Computed values

PBEsol on rescaled r2SCAN geometries predicts that a suspended 1.36 nm diameter [010]-oriented nanowire of orthorhombic palladium monosilicide in Pnma, orthorhombic (34 atoms/cell, cell formula Pd₁₇Si₁₇) (remark: not checked against measurements) has an energy ΔE above the bulk crystalline phase (T = 0 K) of 0.484 eV/atom and a (E − E_bulk)/A at 0 K (A the nominal surface area) of 1.81 J/m².
RPBE on rescaled r2SCAN geometries predicts that a freestanding 1.49-nm-thick (112̄0)-oriented thin film of hexagonal Al₃Ir in P6₃/mmc, hexagonal (7-layer slab) (remark: not checked against measurements) has an energy ΔE above the bulk crystalline phase (T = 0 K) of 0.141 eV/atom and a (E − E_bulk)/A at 0 K (A the nominal surface area) of 1.08 J/m².